cubic GeS [Fm-3m] by rVV10 → shear modulus (VRH average) 45.75 GPa, aggregate Young's modulus Y (VRH) 110.1 GPa, ΔE (vs. Pnma phase) 45.65 meV/atom, Voigt-Reuss-Hill Poisson ratio ν_VRH 0.203, longitudinal wave velocity of the polycrystalline aggregate 5.434 km s⁻¹, S-wave velocity of the polycrystalline material 3.315 km s⁻¹
tetragonal PbFeO2 [P4/mmm] by MACE-MPA-0 (machine-learned potential) (remark: doubtful: it relaxed to a cell whose proportions differ from the given one's by over 8%) → shear modulus (VRH average) 53.72 GPa, aggregate Young's modulus Y (VRH) 140.2 GPa, elastic modulus C11 202.9 GPa, elastic modulus C12 118.7 GPa, elastic modulus C13 70.05 GPa, elastic modulus C33 169.6 GPa
Sr2TiNbO6 [P4/mmm] by SevenNet-0 (machine-learned potential) → shear modulus (VRH average) 79.05 GPa, aggregate Young's modulus Y (VRH) 204.5 GPa, elastic modulus C11 302.4 GPa, elastic modulus C12 97.48 GPa, elastic modulus C13 99.49 GPa, elastic modulus C33 287.6 GPa
trigonal ZrMo3N4 [P-3m1] by SevenNet-0 (machine-learned potential) → shear modulus (VRH average) 115.1 GPa, aggregate Young's modulus Y (VRH) 309.9 GPa, elastic modulus C11 430.1 GPa, elastic modulus C12 234.9 GPa, elastic modulus C13 261.3 GPa, elastic modulus C33 775.1 GPa